Calculated properties

an O vacancy near the interface of orthorhombic HfO2(100) on amorphous Al2O3, 0.7 Å into the amorphous Al2O3 from interface 1, total charge 0, reaction: the O vacancy + H2 → 2 H on its cations by HISS (remark: one path at one site in one model; may include a change elsewhere in the stack; not checked against measurements) -> E_FS relative to neutral site + H2(g) -1.33 eV
V_O near the GeO2/Ge(001) interface, model 2, 1.5 Å into the Ge from interface 1, total charge 0, reaction: Ge-Ge + H2 → Ge-H + H-Ge by HISS (remark: one path at one site in one model; the products have a lower arrangement; not checked against measurements) -> E_FS relative to neutral site + H2(g) 1.29 eV